First-principles data

At the SevenNet-l3i5 (machine-learned potential) level, the (11-20) surface plane of CrP (chromium monophosphide) in P63/mmc (7.6 Å thin film) shows an E_surf of 1.31 J m⁻². According to PET-OMat-S (machine-learned potential), the (110) surface of zinc-blende GaN in F-43m (9.7 Å film) has an E_surf of 1.74 J m⁻². At the DFT-PBEsol level, the (001) surface of W2MoSiGe5 in C2 (20.2 Å film) shows an E_surf of 1.36 J m⁻². At the DFT-PBEsol level, a (11-20)-oriented PtAs surface in P63/mmc (3.9 Å thin film) shows an E_surf of 0.38 J m⁻². According to MACE-MPA-0 (machine-learned potential), a (11-20)-oriented CuScTe2 surface in P3m1 (8.5 Å thin film) has an E_surf of 0.39 J m⁻². At the DFT-PBE level, the (11-20) surface of CdHgSeTe in R3m (8.9 Å film) (remark: doubtful: it includes the strain energy of another functional's geometry) shows an E_surf of 0.12 J m⁻². According to SevenNet-l3i5 (machine-learned potential), a (100)-oriented AlNO4 surface in I-4 (4.6 Å thin film) has an E_surf of -0.73 J m⁻². According to DFT-PBE, the (110) surface plane of SnS2 (tin(IV) sulfide) in I-42d (6.5 Å thin film) has an E_surf of 0.49 J m⁻². At the DFT-PBEsol level, a (10-10)-oriented cinnabar mercuric telluride surface in P3121 (10.4 Å thin film) shows an E_surf of 0.28 J m⁻². At the DFT (LDA) level, a (010)-oriented NiCoGe2 surface in Pmc21 (11.7 Å thin film) (remark: doubtful: it includes the strain energy of another functional's geometry) shows an E_surf of 2.23 J m⁻². According to WC, the (0001) surface of hcp Zn in P63/mmc (7.4 Å film) (remark: doubtful: it includes the strain energy of another functional's geometry) has an E_surf of 0.52 J m⁻². Experiment gives it a surface energy of 0.4 J/m² (single crystal, (0001) face, 298 K, approximate value, cleavage). According to PET-OMat-S (machine-learned potential), a (110)-oriented ordered Sc0.6In0.2Al0.2N surface in I4mm (8.9 Å thin film) has an E_surf of 0.87 J m⁻².